[PBE+U] Ag(100)|MgO|NiO|NiO: work function (WF) = 3.54 eV, ordering energy E_ord = 65.1 meV, in-plane stress of the film = -2.23 N/m, work of separation per unit area = 0.359 J/m^2
[r2SCAN] Au(100)/NiO/NiO/MgO heterostructure at −2% strain: work function (WF) = 3.27 eV, ordering energy E_ord = 119 meV, in-plane stress of the film = -2.76 N/m, work of separation per unit area = 0.827 J/m^2
[PBE] Pd(100)|MgO|NiO at +1.5% strain: work function (WF) = 4.36 eV, ordering energy E_ord = 29.8 meV, in-plane stress of the film = -6.08 N/m, work of separation per unit area = 0.837 J/m^2